According to HSE06, Ge2MoO7 [C2] has a computed energy gap of 3.70 eV.
At the r2SCAN level, Mo2Cu2O5 [Pmma] shows a computed energy gap of 0.00 eV.
At the r2SCAN level, Ta5LaN4 [Pca2_1] shows a computed energy gap of 0.00 eV.
According to r2SCAN+rVV10, Bi8Te7 [C2/m] has a computed energy gap of 0.00 eV.